{"formula": "Al1 La1 Si1", "sg": "I4₁md, No. 109", "case": "ε_biax = +2% in the (001) plane", "xc": "PET-OMat-S (machine-learned potential)", "ΔE vs. the undeformed cell [meV/atom]": 7.278, "mean in-plane stress (negative in compression) [GPa]": 2.432}
{"formula": "lead monoxide", "case": "two-dimensional crystal, +6% in-plane uniaxial strain perpendicular to the shortest lattice vector", "xc": "LDA", "ΔE vs. the undeformed cell [meV/atom]": -0.301, "2D uniaxial stress σ (positive in tension) [N/m]": 0.107}